Calculated properties

A neutral titanium antisite on the molybdenum site (site 1 of 2) in Mo2N5Nb2Ti in #156 (40-atom cell, from the pure elements) was studied in DFT-PBE, where its formation energy equals -3.41 eV.
A neutral vacant ruthenium site in B3Ru2 in #194 (40-atom cell, B-rich) was studied in PET-OMAD-S (machine-learned potential), where its formation energy equals 3.05 eV.